First-principles data

crystal, space group, case, functional, remark, surface energy [J/m2]
CsGaSe2, #15, "(001) surface plane, 11.3 Å thin film", r2SCAN+SOC, doubtful: it includes the strain energy of another functional's geometry, 0.34
Cs2Rb2HgBi2, #166, "(11-20) surface plane, 9.5 Å thin film", r2SCAN, -, 0.21
ZnSnBi2, #122, "(110) surface plane, 4.6 Å thin film", r2SCAN+SOC, doubtful: it includes the strain energy of another functional's geometry, 0.35
Ni2CuAl2, R3m, "(11-20) surface, 6.7 Å film", PBEsol, -, 1.79
Cd2HgTe3, #31, "(010) surface plane, 13.8 Å thin film", PBEsol, -, 0.17
CoAl, P213, "(001) surface, 6.8 Å film", PET-OMat-S (machine-learned potential), -, 1.95
NiCu5Al4, #8, "(010) surface plane, 8.1 Å thin film", WC, doubtful: it includes the strain energy of another functional's geometry, 1.76
Na3BrI2, #71, "(001) surface plane, 13.3 Å thin film", HSE06, -, 0.17